Within r2SCAN+rVV10, Zr incorporated on the Ca sublattice (Zr$_{\mathrm{Ca}}$) in cubic antiperovskite Ca$_3$GeO (space group Pm$\bar{3}$m) (1 out of 21) (remark: doubtful: it includes the strain energy of another functional's geometry) is found to have an energy of substitution of 1.95 eV.